A neutral copper monovacancy in BaCu2GeS4 (P3121) (24-atom supercell) was studied in HSE06, where its calculated gap between filled and empty levels equals 0.000 eV.
Selenium substituting for oxygen (site 7 of 7) in Eu2CoS2Te2O14 (P-1) (substituted fraction x = 1/28) was studied in r²SCAN, where its calculated gap between filled and empty levels equals 0.000 eV.
Niobium substituting for titanium in ilmenite-type NiTiO3 (substituted fraction x = 1/8) was studied in r²SCAN0 (remark: not the ground state), where its calculated gap between filled and empty levels equals 0.000 eV, its net spin moment of the cell equals 15 μB and its largest spin moment on one atom equals 1.757 μB.
Ruthenium substituting for vanadium in scheelite-type YVO4 (substituted fraction x = 1/4) was studied in HSE06, where its calculated gap between filled and empty levels equals 2.071 eV, its net spin moment of the cell equals 1 μB and its largest spin moment on one atom equals 0.660 μB.
Within PBEsol, Y substituting for Bi (6-fold site) in pilsenite (Bi4Te3) (R-3m) (1 in 16) is found to have a calculated gap between filled and empty levels of 0.085 eV.
Within LDA, cadmium substituting for indium (site 2 of 3) in In3Ga3AlSb7 (Cm) (substituted fraction x = 1/9) is found to have a calculated gap between filled and empty levels of 0.000 eV.
Within LDA, a neutral Ge vacancy (site 1 of 4) in SnGe4S2Se3 (R3m) (40-atom cell) is found to have a calculated gap between filled and empty levels of 0.000 eV.
Within B3PW91, antimony substituting for sulfur (site 1 of 3) in monoclinic Ga2S3 (Cc) (substituted fraction x = 1/24) is found to have a calculated gap between filled and empty levels of 1.448 eV, a net spin moment of the cell of 1 μB and a largest spin moment on one atom of 0.484 μB.
A neutral Os-on-Li antisite (6-fold site) in Li4OsH6 (R-3c) (44-atom cell) was studied in DD-RSH-CAM, where its calculated gap between filled and empty levels equals 2.262 eV, its net spin moment of the cell equals 1 μB and its largest spin moment on one atom equals 0.675 μB.
Rhenium substituting for tantalum in trirutile MgTa2O6 (substituted fraction x = 1/8) was studied in HSE06, where its calculated gap between filled and empty levels equals 1.369 eV, its net spin moment of the cell equals 2 μB and its largest spin moment on one atom equals 1.142 μB.
Iron substituting for palladium (site 2 of 3) in tetragonal PdS (substituted fraction x = 1/16) was studied in r²SCAN (remark: doubtful: the run may have ended in a false, metastable or unconverged electronic or spin state), where its calculated gap between filled and empty levels equals 0.000 eV.
Ruthenium substituting for molybdenum in scheelite-type BaMoO4 (substituted fraction x = 1/8) was studied in HSE06, where its calculated gap between filled and empty levels equals 2.551 eV, its net spin moment of the cell equals 2 μB and its largest spin moment on one atom equals 0.949 μB.
Within HSE06, bismuth substituting for tellurium (site 1 of 5) in CdHg7S3Te5 (P1) (substituted fraction x = 1/10) is found to have a calculated gap between filled and empty levels of 0.000 eV.
Within rev-vdW-DF2, the neutral hydrogen interstitial in RbKSn2Bi2 (P3m1) (24-atom supercell) is found to have a calculated gap between filled and empty levels of 0.000 eV.
Antimony substituting for tellurium in KNaCu2Te2 (P-3m1) (substituted fraction x = 1/8) was studied in PBEsol, where its calculated gap between filled and empty levels equals 0.000 eV.
Within r²SCAN, tantalum substituting for tungsten in WMoO4 (P-6m2) (+2% biaxial strain in the (0001) plane, 1/4 doping) is found to have a calculated gap between filled and empty levels of 0.000 eV.
Within HSE06, a neutral Sb-on-In antisite (site 2 of 3) in In6As5Sb (C2) (36-atom cell) is found to have a calculated gap between filled and empty levels of 0.000 eV.
Within LC-ωPBE, SrCuNiF6 (C2) is found to have a calculated gap between filled and empty levels of 9.780 eV and a largest spin moment on one atom of 1.781 μB.
Within HSE06, Hg substituting for Bi (site 1 of 2) in GeBi4Te7 (P-3m1) (1 in 12) is found to have a calculated gap between filled and empty levels of 0.000 eV.
Within PBEsol, a neutral cadmium antisite on the tellurium site (site 2 of 2) in Cd7Se5Te2 (R3m) (42-atom supercell) is found to have a calculated gap between filled and empty levels of 0.122 eV.
In3GaTe3S (Cm) was studied in r²SCAN, where its calculated gap between filled and empty levels equals 0.000 eV.
Within PBEsol, Zn substituting for Ga (site 3 of 4) in Ga4Al3AsSb6 (Cm) (1 in 12) is found to have a calculated gap between filled and empty levels of 0.000 eV.
Within HSE06+D3(BJ), nitrogen substituting for sulfur (site 1 of 3) in In5Ga3Se5S3 (P3m1) (substituted fraction x = 1/9) is found to have a calculated gap between filled and empty levels of 0.276 eV.
Sulfur substituting for chlorine in CsMgTlCl6 (P312) (substituted fraction x = 1/18) was studied in HISS, where its calculated gap between filled and empty levels equals 2.878 eV, its net spin moment of the cell equals 1 μB and its largest spin moment on one atom equals 0.731 μB.